{"compound": "CuGeAsS", "space_group": "R3m, no. 160", "system": "(10-11) face, half a plane of Cu termination above As and, on the other side, half a plane of Cu termination above S", "method": "DFT-r2SCAN", "average surface formation energy [J/m2]": 0.81, "mean tensile surface stress averaged over in-plane directions [N/m]": 0.5}
{"compound": "monoclinic gallium oxide", "system": "Sn–O defect pair (Sn(Ga)–O(i))", "method": "DFT-HSE06", "remark": "shallow levels aren't counted", "most positive stable charge state [e]": 2, "minimum stable charge [e]": -1}
{"compound": "Ca3MgI8", "space_group": "R-3m, no. 166", "method": "r2SCAN+rVV10", "volume [Å^3/atom]": 39.0}
{"compound": "Mg2Al2Se5", "space_group": "P-3m1, no. 164", "system": "Mg vacancy (VMg), in the growth that favours it most", "method": "r2SCAN+rVV10 with HSE06 band edges", "E_f(q = +3, EF = E_VBM) [eV]": 1.28, "E_f(q = +2, EF = E_VBM) [eV]": 1.36, "E_f(q = -1, EF = E_VBM) [eV]": 2.23, "E_f(q = -2, EF = E_VBM) [eV]": 3.33}